Calculated properties

crystal & symmetry & system & functional & remark & result \\
\hline
cubic diamond (C) & - & Sn-vacancy complex (Sn$_{C}$–v$_{C}$), total magnetization (μB): 1 for q = +1, 2 for q = 0 & DD-r²SCAN & such values missed their lab check & vertical photoluminescence energy for electron capture at charge +1 4.82 eV; vertical absorption energy for exciting an electron from the defect at charge 0 to the conduction band 4.92 eV; E$_{em}$^vert (h⁺ capture, initial q = 0) 0.67 eV; E$_{abs}$ for hole photoemission to the valence band from q = +1 (vertical) 0.76 eV \\
anatase TiO2 & I41/amd & N on O's site, net spin 2 μB at charge +3 and 1 μB at charge +2, in a metastable form at charge +2 & HISS & one charge is never the lowest (negative U); such values missed their lab check & vertical photoluminescence energy for electron capture at charge +3 0.26 eV; vertical absorption energy for exciting an electron from the defect at charge +2 to the conduction band 3.39 eV \\
gallium nitride (GaN) & - & Zn incorporated on the Ga sublattice paired with a missing Ga atom (Zn$_{Ga}$–v$_{Ga}$), total spin moment of 0 μB in the 0 charge state and 1 μB in the -1 charge state, with a metastable structure in the -1 charge state & HISS & the same atoms are lower as another defect; such values missed their lab check & vertical photoluminescence energy for electron capture at charge 0 0.58 eV; vertical absorption energy for exciting an electron from the defect at charge -1 to the conduction band 2.77 eV; E$_{em}$^vert (h⁺ capture, initial q = -1) 1.29 eV; E$_{abs}$ for hole photoemission to the valence band from q = 0 (vertical) 3.48 eV \\
hexagonal La$_2$O$_3$ & - & C incorporated on the O sublattice (C$_{O}$), total magnetization (μB): 1 for q = -1, 0 for q = -2 & DFT-HSE06 & such energies were too low in their lab check & vertical photoluminescence energy for electron capture at charge -1 0.89 eV; vertical absorption energy for exciting an electron from the defect at charge -2 to the conduction band 2.35 eV \\